DFT results

Mg5Ag6Al (space group C2/m), Mn substituting for Mg (site 3 of 3), 1 in 10 by HSE06 (remark: doubtful: it includes the strain energy of another functional's geometry) → substitution energy 0.5 eV
2H-AlN, Se_N defect, 1 in 24 by HSE06 (remark: doubtful: it includes the strain energy of another functional's geometry) → substitution energy 6.5 eV
Co4Si5 (space group P21/m), Au substituting for Co (site 1 of 4), 1 in 16 by PBEsol → substitution energy 1.6 eV
B2 IrAl (space group Pm-3m), Ga substituting for Ir, 1 in 16 by HSE06 → substitution energy 3.2 eV
AgPd14Nb (space group #123), Zn_Pd defect (site 1 of 5), 1 in 28 by r2SCAN → substitution energy -1.2 eV
YInO3 (space group P63cm), Ge substituting for O (site 3 of 4), 1 in 18 by WC (remark: doubtful: it includes the strain energy of another functional's geometry) → substitution energy 8.3 eV
Zn2GeSiP4 (space group I-4), Sn substituting for Si, 1 in 4 by r2SCAN → substitution energy 0.8 eV
orthorhombic BaGe2, K_Ba defect (9-fold site), 1 in 16 by HSE06 (remark: doubtful: it includes the strain energy of another functional's geometry) → substitution energy 2.1 eV